Simulation summary

DFT (PBE) run on Li2PbMgP2O8 (P-3, no. 147), uniaxial strain ε = +0.8% along [11-20] finished: mean lateral strain ε_lat = -0.226 %
DFT (PBEsol) run on Ru2HgSi (P4/mmm, no. 123), uniaxial strain ε = +1.2% along [110] finished: mean lateral strain ε_lat = -0.412 %
DFT (r2SCAN) run on Si2GeSn (P3m1, no. 156), uniaxial strain ε = +1% along [0001] finished: mean lateral strain ε_lat = -0.171 %
PBE+D3(BJ) run on TiPt2Se6 (P-3m1, no. 164), uniaxial strain ε = +1.2% along [1-100] finished: mean lateral strain ε_lat = -0.396 %
DFT (PBEsol) run on PtCo3SnS2 (R-3m, no. 166), uniaxial strain ε = -0.8% along [0001] finished: mean lateral strain ε_lat = 0.265 %
DFT (PBEsol) run on Mn2NiO3 (P-3m1, no. 164), uniaxial strain ε = -2.4% along [0001] finished: mean lateral strain ε_lat = 0.525 %
DFT (PBEsol) run on Pb2TiSnO6 (P4mm, no. 99), uniaxial strain ε = +1% along [001] finished: mean lateral strain ε_lat = -0.300 %
DFT (PBEsol) run on NaZn2Ge2 (I4/mmm, no. 139), uniaxial strain ε = -1% along [001] finished: mean lateral strain ε_lat = 0.271 %
DFT (PBEsol) run on MnZnTe2 (R-3m, no. 166), uniaxial strain ε = +1.6% along [0001] finished: mean lateral strain ε_lat = -0.665 %
rev-vdW-DF2 run on GeSnBr2I2 (R3m), +1.2% uniaxial strain along [1-100] finished: mean lateral strain ε_lat = -0.349 %
DFT (PBEsol) run on HgGeSb2 (R3m, no. 160), uniaxial strain ε = -0.8% along [0001] finished: mean lateral strain ε_lat = 0.253 %
DFT (PBEsol) run on Co3Ge2Se2 (R-3m, no. 166), uniaxial strain ε = +1.2% along [0001] finished: mean lateral strain ε_lat = -0.323 %
DFT (r2SCAN) run on beta-Fe2PO5, uniaxial strain ε = -0.5% along [110] finished: mean lateral strain ε_lat = 0.181 %
DFT (PBE) run on Ti4CN3 (P4/mmm, no. 123), uniaxial strain ε = -2% along [001] finished: mean lateral strain ε_lat = 0.409 %
DFT (PBE) run on Ga2PBi (R3m, no. 160), uniaxial strain ε = -2% along [0001] finished: mean lateral strain ε_lat = 0.480 %
DFT (PBE) run on Hg2SeTe (R3m, no. 160), uniaxial strain ε = +1% along [0001] finished: mean lateral strain ε_lat = -0.282 %
DFT (PBE) run on PtNi2 (I4/mmm, no. 139), uniaxial strain ε = -0.8% along [110] finished: mean lateral strain ε_lat = 0.322 %
DFT (PBEsol) run on copper gallium sulfide (P4/mmm, no. 123), uniaxial strain ε = +2% along [001] finished: mean lateral strain ε_lat = -0.468 %
DFT (PBEsol) run on EuIn2Si2 (P4mm), -1.2% uniaxial strain along [001] finished: mean lateral strain ε_lat = 0.304 %
DFT (PBEsol) run on PtCd2Zn (P4/mmm, no. 123), uniaxial strain ε = +2% along [001] (remark: doubtful) finished: mean lateral strain ε_lat = -0.797 %
DFT (PBEsol) run on TaZrCN (P3m1), +1.2% uniaxial strain along [1-100] finished: mean lateral strain ε_lat = -0.251 %
DFT (PBE) run on defect chalcopyrite zinc aluminum selenide, uniaxial strain ε = -2% along [001] finished: mean lateral strain ε_lat = 0.733 %
DFT (PBE) run on CoAuCu2Sn4 (P3m1, no. 156), uniaxial strain ε = -1% along [11-20] finished: mean lateral strain ε_lat = 0.347 %
DFT (PBEsol) run on strontium subnitride (R-3m, no. 166), uniaxial strain ε = +0.8% along [0001] finished: mean lateral strain ε_lat = -0.035 %
DFT (LDA) run on zirconium nitride (P63/mmc, no. 194), uniaxial strain ε = +0.75% along [11-20] finished: mean lateral strain ε_lat = -0.166 %
DFT (PBEsol) run on Cu3Au5 (I4/mmm), -0.8% uniaxial strain along [110] finished: mean lateral strain ε_lat = 0.349 %
DFT (LDA) run on LiBS2 (P3m1), -2% uniaxial strain along [0001] finished: mean lateral strain ε_lat = 0.283 %
DFT (PBEsol) run on magnesium oxide (P42/mnm, no. 136), uniaxial strain ε = +2% along [001] finished: mean lateral strain ε_lat = -0.920 %
DFT (PBE) run on CdZnTe2 (P3m1, no. 156), uniaxial strain ε = -1% along [11-20] finished: mean lateral strain ε_lat = 0.292 %
DFT (PBEsol) run on Mg2Cd4Se3Te3 (P3m1, no. 156), uniaxial strain ε = -2.4% along [11-20] finished: mean lateral strain ε_lat = 0.818 %
DFT (PBEsol) run on SnC (P63mc), +3% uniaxial strain along [1-100] finished: mean lateral strain ε_lat = -0.605 %
DFT (PBE) run on Hf3NbFe8 (P3m1, no. 156), uniaxial strain ε = -1.6% along [0001] finished: mean lateral strain ε_lat = 0.449 %